First-principles data

Compound	Space group	System	Functional	Remark	Result
amorphous In-Ga-Zn oxide (In:Ga:Zn = 2:1:3)	-	O atom (neighbours Ga at 1.81 Å (which has 4 O), Zn at 2.03 Å (4 O), In at 2.13 Å (4 O), Zn at 2.37 Å (4 O); 3.45 Å from the defect) at an O vacancy (charge +1; the missing O was bonded to 2 In and 1 Zn; nearest metals In at 2.1 Å, In at 2.3 Å, Zn at 2.3 Å, In at 3.0 Å and In at 3.2 Å)	LAK on r²SCAN geometries	a learned potential made the glass; this form is never the stable one in HSE06	site-projected s spin magnetisation (PAW sphere) 0.005 electrons; spin-up minus spin-down p occupancy of the atom's PAW sphere 0.049 electrons
Si(111):Cl, one Cl on each top Si atom, after substituting F for 5.2 Cl per nm²	-	reaction Cl(surface) + 1/2 F2(g) → F(surface) + 1/2 Cl2(g), 1.15 nm² cell	rev-vdW-DF2//r²SCAN+rVV10	r2SCAN+rVV10 missed its lab check on metals	ΔE_r averaged over coverage from 0 to this value -1.98 eV
tetragonal Al₃Ti	I4/mmm	randomly located oxygen interstitial defects (O_i), D022 structure, 6.2 per 100 lattice sites	r²SCAN on PBEsol geometries	-	DOS at E_F 0.42 states/(eV atom)
diamond-cubic Ge	Fd-3m	Ga on Ge's site, in its lowest form at each charge	HSE	-	trace of the relaxation volume tensor for q = -1, E_F at the VBM 1.2 Å³; relaxation volume in charge state -1 with the Fermi level at the conduction band minimum -6.9 Å³; dE_f/dε_∥ ((001) biaxial strain, tension positive, charge state -1, E_F = E_VBM) -7 meV/%; strain coefficient of the formation energy for uniaxial stress along [110], tension positive, charge state q = -1, E_F = VBM -3 meV/%
gaseous Fe(PF3)2⁻	-	quartet, anion of: bis(trifluorophosphine)iron	B2GP-PLYP-D3(BJ)//ωB97X-D3(BJ)	the doublet is spin-contaminated, so the true gap may differ much; spin-contaminated	doublet–quartet electronic energy gap (E_D − E_Q) 0.29 eV
bilayer of WSSe (S-W-Se from the bottom) in AbA BcB stacking	-	sites lettered from the bottom, anions in capitals	r²SCAN+rVV10	-	interlayer separation measured between the facing planes of atoms 3.189 Å; interlayer shear frequency ω_S in the rigid-layer model 15.8 cm-1; ω_LBM (rigid layers) 26.6 cm-1
one W atom on free-standing monolayer h-BN with a 21.8° tilt boundary of pentagons and heptagons, with B-B bonds	-	at the transition state for passing through	r²SCAN+rVV10	-	z (mid-plane of the sheet = 0) 0.11 Å; electrons lost by W according to Bader charge analysis 0.91 e; μ_W (Hirshfeld) 0.21 μ_B; total spin moment M_tot 0 μ_B; d_min(W–N) 1.90 Å; d_min(W–B) 1.94 Å
anatase TiO2	I41/amd	N on O's site	r²SCAN	-	number of unpaired electrons (q = +5) 0.0; number of unpaired electrons (q = +4) 1; number of unpaired electrons (q = -1) 0.0; μ_N in the PAW sphere at defect charge state q = +4 0.43 μ_B
reaction Rh(acac)(CO)2* + H* → Rh(CO)2* + Hacac* on Rh(111)	-	Hacac: acetylacetone (enol), acac: acetylacetonate	rev-vdW-DF2	this method missed its lab check; the saddle is only one stage's, and another may be higher; DFT didn't follow the whole path	activation barrier with respect to the separately adsorbed reactants 1.30 eV
second transition state in the aqueous cleavage of the B-O bond of B(OH)2-OSi(OH)3 (a cluster model of borosilicate glass) by acetic acid	-	3 further explicit waters, etchant at 1 mol/L, associative path; at this point: H transfer	ωB97M-V/SMD//B3LYP-D4	-	B(central)–O(leaving) Wiberg index 0.60; IAO charge on the central B atom 0.88 e; intrinsic atomic orbital (IAO) charge of the departing oxygen -0.81 e
the transition state of the gas-phase protolysis RhCl(PF3)2 + HCOOH → Rh(HCOO)(PF3)2 + HCl	-	singlet path	ωB97X-D3(BJ)	-	length of the developing hydrogen–chlorine bond 1.40 Å; Mayer bond order of the developing hydrogen–chlorine bond 0.73
self-trapped holes (a peroxide at charge +2) in amorphous Ga2O3	-	-	HSE	a learned potential made the glass; not checked against measurements, and a related check on crystals missed	standard deviation of the (+2/0) charge transition level across sites at the top of the valence band 0.21 eV; standard deviation over sites at the valence band maximum of the transition level ε(+2/0) relative to the VBM 0.14 eV
tetragonal V₅SiB₂	I4/mcm	r2SCAN structure	HSE	-	ρ₀λ product along a (constant mean free path approximation) 18.3 ×10⁻¹⁶ Ω m²; resistivity–mean free path product for transport along c, constant-λ approximation 14.2 ×10⁻¹⁶ Ω m²; ratio λ/⟨σ⟩ of mean free path to direction-averaged conductivity (constant λ) 16.7 ×10⁻¹⁶ Ω m²
supported Mn_4 cluster on bare m-HfO₂(1̄11)	-	lowest flat-lying form	r²SCAN+rVV10	-	d_min(Mn-Mn) in the cluster 2.58 Å; shortest adsorbate–O(surface) distance 2.07 Å; net atomic charge summed over the cluster, Bader method 1.07 e; cluster net spin magnetic moment from Hirshfeld analysis 8.3 μ_B; adhesion energy relative to the free cluster frozen in its supported geometry (positive = bound) 5.24 eV
non-crystalline In₂O₃	-	11 O atoms (those within 4 Å of the defect) at an O vacancy (charge +2; the missing O was bonded to 4 In; nearest metals In at 2.2 Å, In at 2.3 Å, In at 2.3 Å, In at 2.7 Å and In at 3.6 Å)	r²SCAN	not checked against measurements; a learned potential made the glass; includes a lasting rearrangement of the glass; without the cell's charged background, about 0.2 eV higher per unit of positive charge	mean initial-state chemical shift in O 1s binding energy with respect to the same sites in the defect-free host 0.10 eV
bare Mo(110) vs. a-SiO₂ (4.1 OH/nm²)	-	initial uptake of MoOCl4 after the inhibitor (dimethylamino)trimethylsilane (100 Pa; a full layer wherever it stays), precursor at 10 Pa	transition-state theory on optB88-vdW//r²SCAN+rVV10 (no better than guessing on published processes)	r2SCAN+rVV10 missed its lab check on sticking probabilities; first steps on ideal surfaces, not a film's selectivity; one patch of a glass that a learned potential made; the slab has a lower form; this approach missed its lab check on selectivity; uptake on Mo(110) may be too high	log10(R_Mo(110)/R_SiO₂) for uptake at 250 °C 17.4
CaNi2Ge2	I4/mmm	-	r²SCAN + Boltzmann transport	this method missed its lab check	electron mean free path in the a direction at 295 K, as the ρλ product over the electron-phonon resistivity 4.66 nm; phonon-limited electron mean free path at 295 K along the c axis, calculated as ρλ divided by the phonon-limited resistivity 7.16 nm; current-weighted electron mean free path along the a axis at 295 K 5.29 nm; current-weighted average electronic mean free path in the c direction at 295 K 7.70 nm
unsupported 12-cation-layer (011) slab cleaved from ferroelectric o-ZrO₂ (Pca21)	-	polar axis c, with 1 × (F⁻ added on the positive face and O replaced by F on the negative face) per 38 Å² cell	r²SCAN+rVV10	not checked against measurements	mean bond length of F bound to 1 cation (at the polarization's positive face) 1.91 Å; mean Bader charge of F bound to 1 cation (at the polarization's positive face) -0.70 e; average bond length of 2-fold coordinated O at the positive polar surface 1.99 Å; average Bader charge of 2-fold coordinated O on the positive polar surface -1.25 e; average bond length of 3-fold coordinated O at the positive polar surface 2.11 Å; average Bader charge of 3-fold coordinated O on the positive polar surface -1.30 e
second transition state in the aqueous oxidation of the Si-Ge bond of Si(GeH3)2F-GeH3 (a cluster model of SiGe) by peracetic acid	-	3 further explicit waters, etchant at 1 mol/L, multistep oxidation; at this point: Ge-O forms, Si-Ge breaks, O-O breaks and 2 H transfers	B3LYP-D4/C-PCM	-	Si–Ge_LG distance (LG: leaving group) 2.504 Å; magnitude of the imaginary vibrational frequency 491 cm-1
tetragonal HfSiO₄	I4₁/amd	oxygen divacancy (V_O–V_O), charge -1, spin 1/2, about C1 symmetry, nucleus: Hf with 6 O at 2.13 to 2.58 Å, with the most spin	HSE	hardly checked against measurements for such a metal; this charge is never the stable one; the orbital term is left out, and may be large; the isotropic part lacks core polarization	isotropic hyperfine coupling constant of ¹⁷⁷Hf -31.8 MHz; dipolar ¹⁷⁷Hf hyperfine coupling constant T (A∥ = a_iso + 2T) -7.53 MHz
glassy AlN	-	reaction Al-N + H2 → Al-H + H-N of one molecule with one Al-N bond, at one 1.79 Å bond picked for a low product, with the attacked Al bonded to 4 N, and the leaving N to 3 Al at angles of 107° and 136° to the bond	PBE0-D3(BJ) on r²SCAN+rVV10 geometries	a learned potential made the glass; the attacked bond doesn't fully break	theoretical band gap E_g at Γ for the transition structure 4.38 eV; theoretical Γ-point band gap of the product supercell 4.41 eV
an O vacancy holding one H in amorphous In-Ga-Zn oxide (In:Ga:Zn = 2:1:2)	-	charge -1, with H bonded to In at 1.77 Å, Zn at 1.97 Å, In at 2.36 Å, and 2.45 Å from the nearest O	r²SCAN	a learned potential made the glass; this method's wavenumbers just missed their lab check	highest H vibrational frequency in the harmonic approximation 1587 cm-1; net charge on H by Bader partitioning -0.43 e
MoH2Cp2 adsorbed on Mo(110) precovered with 11.4 H per nm²	-	1.75 nm² cell	rev-vdW-DF2	an adsorbed state may be short-lived	net Bader charge of the adsorbate -1.32 e; work function change upon adsorption, ΔΦ -0.81 eV; top harmonic vibrational frequency of the adsorbed species 3156 cm-1
5-atom Ru nanocluster on ML h-BN	-	unreacted with the surface	r²SCAN+rVV10	this method missed its lab check	energy of the heaped or upright form less the flat-lying form -1.94 eV